Calculated properties

HSE06 hybrid DFT run on RbAlPBr (Cc), ε_biax = +1.5% in the (100) plane finished: calculated E_g = 2.85 eV
DFT (PBEsol) run on TaMoO₄, nanosheet, in-plane ε_xx = ε_yy = -0.75% finished: calculated E_g = 0.00 eV
HSE06 hybrid DFT run on Sc₂Ge₂Se₅ (P3̄m1) finished: calculated E_g = 1.19 eV
DFT (PBEsol) run on Zn₅S₂Se₂Te (I4̄m2), +3% uniaxial deformation along [001] finished: calculated E_g = 0.92 eV
PBE0@PBE run on ordered Cd₀.₅Zn₀.₅S (P6₃mc), ε_biax = +2% in the (101̄0) plane finished: calculated E_g = 2.97 eV
DFT (PBE) run on Co₄B₃ (C2/c), -0.5% uniaxial deformation along [001] finished: calculated E_g = 0.00 eV
HSE06 hybrid DFT run on ordered AlP₀.₆Sb₀.₄ (R3m) finished: calculated E_g = 0.83 eV
DFT (PBEsol) run on PbRuP₂ (R3m), at a pressure of 4 GPa finished: calculated E_g = 0.00 eV
HSEsol run on Y2GeSiO7 (Cm) finished: calculated E_g = 6.16 eV
revPBE run on MoTa₂VO₈ (Cm), +1% (001) biaxial strain, out-of-plane dimension fixed finished: calculated E_g = 0.00 eV
DFT (PBEsol) run on HfTaC2 (P-4m2) finished: calculated E_g = 0.00 eV
HSE06@PBE run on HfGeO₄ (I4̄m2) finished: calculated E_g = 4.25 eV
rVV10 run on CdB₂ZrO₆ (R3̄), ε_biax = +2% in the (0001) plane finished: calculated E_g = 3.47 eV
HSE06@PBE run on berlinite (AlPO4) (P3221), -4.5% uniaxial strain along [11-20], other dimensions held finished: calculated E_g = 7.73 eV [measured: unstrained AlPO4 (phase not stated): optical gap 8.1 eV]
DFT (PBE) run on LiScSTe (Pmm2), ε_biax = -1% in the (001) plane finished: calculated E_g = 0.00 eV
PBE+D3 run on GeSiO4 (P-3m1), at 6 GPa finished: calculated E_g = 4.15 eV